Simulation summary

Formula & Space group & Functional & Remark & Formation energy per atom [eV atom⁻¹] \\
\hline
ordered Mg0.5Cd0.5Se0.25Te0.75 & Pm & PET-MAD-S 1.6 (machine-learned potential) & - & -0.89 \\
VPd2NiGe2 & P21/m & optPBE-vdW & doubtful: it includes the strain energy of another functional's geometry & -0.29 \\